Calculated properties

Calculations on an atomically thin sheet of BiSbSeTe₂ with WC yield an ionization potential of 5.24 eV.
Calculations on the (111) surface of antifluorite Mg2Ge (Fm-3m) (11.1 Å film) with PW91 yield an ionization potential of 3.35 eV.